Calculated properties

| Crystal | Method | Ideal work of separation (W_sep) [J/m2] | Shortest distance across the interface [Å] | Interfacial dipole energy [eV] |
|---|---|---|---|---|
| cubic Tl₂PtCl₆(100) on a monoclinic ZrO₂(11-1) substrate | r²SCAN+rVV10 | 0.29 | 2.64 | 0.07 |